Simulation summary

With GGA-PBEsol, we obtain for Y6Ga6Se2S (space group C2/m, No. 12) a density of states N(E) averaged over approximately EF ± 0.4 eV of 0.244 states/eV per atom and a mixing enthalpy with respect to R-3m Y2Ga2Se and R-3m Y2Ga2S of 2.478 meV per atom. With r²SCAN, we obtain for Ru3IrCo3 (space group P3m1, No. 156) a density of states N(E) averaged over approximately EF ± 0.4 eV of 0.961 states/eV per atom, a spin polarisation in the vicinity of the Fermi level of -16.14 % and a highest spin magnetic moment among all atomic sites of 1.993 Bohr magnetons. Calculations on CoPt2O6 (space group P-31m, No. 162) with r²SCAN yield a magnetization M of 0.56 μ_B/atom. Calculations on a (110)-oriented tantalum monoxide surface (space group Pm-3m, No. 221) (slab thickness = 6.9 Å) with GGA-PBEsol yield a surface formation energy of 3.01 J m⁻². Calculations on Cd3Zn2Te4Se (space group Cm) with GAM yield a directionally averaged hole effective mass (harmonic mean) of 0.145 m_e and a mixing enthalpy with respect to Cm Cd3Zn2Se5 and Cm Cd3Zn2Te5 of 12.99 meV per atom. With HSE, we obtain for a (100)-oriented Mg2AuGaSe4 surface (space group I-42m, No. 121) (slab thickness = 5.9 Å) a CBM depth below vacuum of 4.04 eV. Calculations on a (110)-oriented Hf2ZrNi surface (space group P4/mmm, No. 123) (slab thickness = 4.5 Å) with r2SCAN+rVV10 yield a surface formation energy of 1.87 J m⁻². Calculations on a (100)-oriented Fe2PdNi surface (space group I4/mmm, No. 139) (slab thickness = 5.4 Å) with EAM (force field) yield a surface formation energy of 1.68 J m⁻². Calculations on a neutral interstitial boron atom in Ba2Mg4In3Ga (space group P-4m2, No. 115) (30-atom supercell, elemental reference states) with GGA-PBEsol (remark: doubtful: it relaxed to a cell whose proportions differ from the given one's by over 8%) yield a formation energy of 1.47 eV. With LDA, we obtain for a (100)-oriented orthorhombic cadmium metastannate surface (slab thickness = 5.6 Å) a CBM depth below vacuum of 5.54 eV. Calculations on SnPbO3 (space group R-3, No. 148) with HSE (remark: doubtful: it includes the strain energy of another functional's geometry) yield an enthalpy of formation of -1.43 eV per atom. Calculations on MgAu4Zn2Al (space group R-3m, No. 166) with GGA-PBEsol yield a K0 of 124 GPa. Calculations on a (001) slab of Fe3Pt2 (approx. thickness: 9 Å, orientation: {100} (parent cubic basis), substitution: Ru for outermost Fe) with GGA-PBEsol yield a workfunction of 5.34 eV. Calculations on a (11-20)-oriented NaBeP surface (space group P-6m2, No. 187) (slab thickness = 20.1 Å) with LDA yield a CBM depth below vacuum of 3.67 eV. Calculations on Ta2Nb2Ru (space group I4/mmm, No. 139) with r²SCAN yield a density of states N(E) averaged over approximately EF ± 0.4 eV of 0.607 states/eV per atom. Calculations on BaSr4Ca (space group P4/mmm) with GGA-PBEsol yield a lowest Γ-point phonon frequency excluding acoustic modes (imaginary reported as negative) of 49.93 cm⁻¹. With r²SCAN, we obtain for a neutral indium vacancy (next to 1 As and 3 Sb) in InAlAsSb (space group R3m, No. 160) (32-atom host supercell) an average nearest-neighbor outward relaxation at the defect site of -0.417 Å and a maximum host-atom displacement Δr_max of 0.473 Å. Calculations on indium replacing tin in Pb6Sn2S7Se (space group Pmmm, No. 47) (1 of 4 replaced) with N12 yield a substitutional energy of 0.38 eV. With r²SCAN, we obtain for zinc replacing indium in InAl7As8 (space group Pmm2, No. 25) (1 of 4 replaced) a lattice parameter a of 4.022 Å, a b lattice parameter of 8.082 Å, a c of 11.49 Å, an average nearest-neighbor distance at the 4-coordinate dopant site of 2.451 Å and a lattice volume change on a per-atom basis of -0.752 %. Calculations on selenium replacing sulfur (next to 4 Ni) in CoNi5S8 (space group F-43m, No. 216) (12.5% Se-doped) with LDA yield a density of states N(E) averaged over approximately EF ± 0.4 eV of 0.614 states/eV per atom. Calculations on the (010) surface of K2HgTe2 (space group C2/m) (14.1 Å film) with LDA yield a CBM depth below vacuum of 3.43 eV. Calculations on Y2CoGa2 (space group C2/m) with GGA-PBEsol yield a lattice parameter a of 10.59 Å, a b lattice parameter of 4.122 Å, a c of 10.20 Å, a mass per unit volume of 6.362 g/cm^3, an average nearest-neighbor distance ⟨dNN⟩ of 2.619 Å and an interaxial angle β in the conventional cell of 118.2 °. Calculations on the (110) surface of Ir3Pt (space group P4/mmm) (7.7 Å film) with GGA-PBEsol yield a workfunction of 5.68 eV. With HSE03, we obtain for a (001)-oriented Ru3Rh2CoAl6 surface (space group Immm, No. 71) (slab thickness = 6.3 Å) a computed VBM–CBM gap of 0.00 eV. With SevenNet-0+D3(BJ) (machine-learned potential), we obtain for Zr4SeS3 (space group C2, No. 5) a GH of 49.65 GPa, a Hill-averaged Young's modulus of 132.9 GPa, a maximum phonon frequency at Γ (simulation cell) of 319.2 cm⁻¹, a mixing enthalpy with respect to I41md ZrS and I41md ZrSe of 6.541 meV per atom, a polycrystalline Poisson's ratio ν (Hill average) of 0.338 and a longitudinal sound velocity vl (polycrystalline) of 5.741 km s⁻¹. With SOGGA11, we obtain for RhMnNi2Se8 (space group C2/m) (remark: not the ground state; doubtful: it includes the strain energy of another functional's geometry) a mixing enthalpy with respect to P-3m1 RhNi3Se8 and P-3m1 RhMn3Se8 of 17.01 meV per atom. Calculations on Y2CuGa (space group Fm-3m, No. 225) with r²SCAN yield a lattice parameter a of 7.058 Å, a mass per unit volume of 5.876 g/cm^3, an average nearest-neighbor distance ⟨dNN⟩ of 3.056 Å and a shortest interatomic distance d_min of 3.056 Å. With GGA-PBEsol, we obtain for Ca2LaIr (space group Pnma, No. 62) an enthalpy of formation of -0.34 eV per atom. With GGA-PBEsol, we obtain for a neutral Sc-on-Ga antisite in Sc2AgGa (space group Fm-3m) (32-atom cell) a density of states N(E) averaged over approximately EF ± 0.4 eV of 1.088 states/eV per atom. Calculations on a (100)-oriented VPd surface (space group P4/nmm, No. 129) (slab thickness = 13.8 Å) with PET-OMat-S (machine-learned potential) yield a surface formation energy of 1.92 J m⁻². With optB88-vdW, we obtain for TiNb2WCo2 (space group I4mm, No. 107) a computed VBM–CBM gap of 0.00 eV. Calculations on the (100) surface of YAuCuSi2 (space group I-4m2) (12.1 Å film) with HSEsol yield a workfunction of 4.26 eV.